{"formula": "tetragonal NiIrMo₂Ge₂(001) slab", "sg": "No. 115", "case": "6.3 Å thick layer", "xc": "DFT-PBEsol", "γ_surf [J/m2]": 1.66}
{"formula": "tetragonal ordered Ta₀.₅Nb₂.₅Ir", "sg": "No. 115", "case": "neutral Nb on the Ir site (NbIr), 32-atom supercell, elemental reference states", "xc": "PET-MAD-S 1.6 (machine-learned potential)", "E_f [eV]": 1.83}
{"formula": "tetragonal W₄VSi₃(101) slab", "sg": "No. 140", "case": "10.7 Å thick layer", "xc": "MS-PBEl", "workfunction [eV]": 4.39}
{"formula": "monoclinic CsClF₂", "sg": "No. 12", "case": "neutral vacancy on the F sublattice (VF), simulation box of 32 atoms", "xc": "DFT-HSE06", "theoretical E_LUMO − E_HOMO [eV]": 3.341, "total spin moment per cell [μ_B]": 1, "maximum spin magnetic moment on a single atom [μ_B]": 0.472}
{"formula": "monoclinic Ni₄W", "sg": "No. 12", "case": "Pt-for-Ni substitution (PtNi), 1-in-24 replacement", "xc": "SG4", "N(E) within ~0.4 eV of EF [states/eV per atom]": 1.015}
{"formula": "orthorhombic NiCrP(010) slab", "sg": "No. 62", "case": "3.5 Å thick layer", "xc": "DFT-PBEsol", "remark": "not the ground state", "theoretical VBM–CBM gap [eV]": 0.00}
{"formula": "Th2NAsO", "sg": "P2/m", "xc": "DFT-HSE06", "CBM effective mass [m₀]": 0.59}
{"formula": "monoclinic In₃Bi₂SbTe₉", "sg": "No. 8", "xc": "HISS+SOC", "theoretical VBM–CBM gap [eV]": 0.26}
{"formula": "trigonal Cu₄PtCo(112̄0) slab", "sg": "No. 164", "case": "7.8 Å thick layer", "xc": "DFT-HSE06", "theoretical VBM–CBM gap [eV]": 0.00}
{"formula": "trigonal Ni₂LaMgAs₂", "sg": "No. 164", "xc": "SevenNet-l3i5 (machine-learned potential)", "bulk modulus K [GPa]": 94}
{"formula": "BiAlO3", "sg": "Pnma", "case": "(100) surface, 8.1 Å film", "xc": "DFT-HSE06", "theoretical VBM–CBM gap [eV]": 3.59}
{"formula": "Sn2Ge2SSe7", "sg": "P3m1", "case": "neutral Se vacancy (site 6 of 7), 36-atom cell, from the pure elements", "xc": "rev-vdW-DF2", "E_f [eV]": 1.02}
{"formula": "Zr3FeAl3Si2", "sg": "P-62m", "case": "(10-10) surface, 17.1 Å film", "xc": "DFT-HSE06", "remark": "doubtful: it includes the strain energy of another functional's geometry", "γ_surf [J/m2]": 1.58}
{"formula": "chalcopyrite InCuTe₂", "case": "Tl-for-In substitution (TlIn), 1-in-10 replacement", "xc": "DFT-r2SCAN", "substitutional energy [eV]": 0.78}
{"formula": "monoclinic Mn₂TiS₆", "sg": "No. 12", "case": "two-dimensional crystal, number of layers: 2", "xc": "rVV10", "N(E) within ~0.2 eV of EF [states/eV per atom]": 0.231, "spin polarisation in the vicinity of the Fermi level [%]": -30.03, "maximum spin magnetic moment on a single atom [μ_B]": 2.755}
{"formula": "monoclinic Sn₇Ru₂La₃", "sg": "No. 10", "case": "Pb-for-Sn substitution (PbSn) (site 3 of 4), 1-in-14 replacement", "xc": "DFT-r2SCAN", "a-axis length [Å]": 4.745, "cell parameter along the b axis [Å]": 4.719, "unit-cell edge length c [Å]": 14.19, "average distance from the dopant site to its 2 nearest neighbors [Å]": 2.685, "atomic volume change ΔΩ/Ω0 [%]": 0.626}
{"formula": "stillwellite-type PbBPO₅", "xc": "DFT-PBEsol", "formation energy per atom [eV per atom]": -2.20}
{"formula": "trigonal Ni₂Co₅Ir₃", "sg": "No. 156", "xc": "MACE-MPA-0 (machine-learned potential)", "bulk modulus K [GPa]": 251}
{"formula": "monoclinic Zn₆Hg₂SeS₇", "sg": "No. 6", "case": "far configuration", "xc": "Stillinger-Weber (force field)", "pair binding energy (negative = bound) [eV]": -0.012}
{"formula": "cubic GaFe₇N₂", "sg": "No. 225", "xc": "SCAN+rVV10", "N(E) within ~0.4 eV of EF [states/eV per atom]": 0.686, "spin polarisation in the vicinity of the Fermi level [%]": -69.16, "maximum spin magnetic moment on a single atom [μ_B]": 3.113}
{"formula": "Sr2Pd2Si3Ge3", "sg": "C2", "xc": "DFT-r2SCAN", "average distance d_avg from Si to the 4 nearest atoms [Å]": 2.540, "average distance d_avg from Ge to the 4 nearest atoms [Å]": 2.580}
{"formula": "monoclinic SnCuPd₄", "sg": "No. 12", "xc": "DFT-r2SCAN", "formation energy per atom [eV per atom]": -0.34}
{"formula": "orthorhombic ZnCs₂Cl₃F₂", "sg": "No. 38", "xc": "DFT-r2SCAN", "ρ_calc [g/cc]": 3.620, "average nearest-neighbor distance ⟨dNN⟩ [Å]": 2.397, "a-axis length [Å]": 4.294, "cell parameter along the b axis [Å]": 9.438, "unit-cell edge length c [Å]": 10.76, "average distance from F to the nearest atom [Å]": 2.041}
{"formula": "orthorhombic Pd₁₂Sr", "sg": "No. 71", "case": "neutral N interstitial (Nᵢ), simulation box of 26 atoms", "xc": "DFT-r2SCAN", "N(E) within ~0.4 eV of EF [states/eV per atom]": 1.207}
{"formula": "Ti2Au2C", "sg": "R-3m", "case": "(10-11) surface, 7.9 Å film", "xc": "DFT-PBEsol", "remark": "doubtful", "N(E) within ~0.2 eV of EF [states/eV per atom]": 0.668}
{"formula": "Pd2Ni", "case": "(001) film, about 12 Å thick ({110} on the underlying cubic axes), with Rh for the outermost Pd", "xc": "DFT-PBEsol", "average nearest-neighbor distance ⟨dNN⟩ [Å]": 2.564, "distance between the outermost atomic planes [Å]": 10.58, "nearest-neighbour distance from a substitution site to the rest of the slab [Å]": 2.534}
{"formula": "rhombohedral TiBaH₄(112̄0) slab", "sg": "No. 166", "case": "8.6 Å thick layer", "xc": "HSE12s", "remark": "doubtful: it includes the strain energy of another functional's geometry", "γ_surf [J/m2]": -0.25}
{"formula": "tetragonal Ni₉CoZr₂", "sg": "No. 123", "case": "neutral vacancy on the Co sublattice (VCo), 48-atom supercell, elemental reference states", "xc": "DFT-PBEsol", "E_f [eV]": 1.08}
{"formula": "hexagonal antiperovskite Ba₃NaN", "case": "neutral B interstitial (Bᵢ), simulation box of 30 atoms", "xc": "DFT-r2SCAN", "N(E) within ~0.4 eV of EF [states/eV per atom]": 0.747}
{"formula": "orthorhombic Fe₄Sc₂SiGeC₂", "sg": "No. 38", "xc": "BLYP", "N(E) within ~0.4 eV of EF [states/eV per atom]": 0.871}
{"formula": "JBW zeolite SiO₂", "case": "N-for-O substitution (NO) (site 2 of 4), 1-in-24 replacement", "xc": "DFT-HSE06", "a-axis length [Å]": 5.245, "cell parameter along the b axis [Å]": 7.590, "unit-cell edge length c [Å]": 8.035, "average distance from the dopant site to its 2 nearest neighbors [Å]": 1.704, "atomic volume change ΔΩ/Ω0 [%]": 0.695}
{"formula": "tetragonal SnAu₂Sr₃(110) slab", "sg": "No. 123", "case": "5.4 Å thick layer", "xc": "DFT-r2SCAN", "workfunction [eV]": 2.39}